Simulation summary

Q: What does r²SCAN give for a nearest-neighbor Oᵢ–Hᵢ pair in 4H-carborundum (net spin 1 μB at charge 0 and 0 μB at charge -1, in a metastable form at charge -1) (remark: one charge is never the lowest (negative U); one charge would lose its carrier to a band; this method missed its lab check)?
A: The trap level Et − Ev (0/−1) is 2.73 eV and the trap depth Ec − Et (0/−1) is -0.12 eV.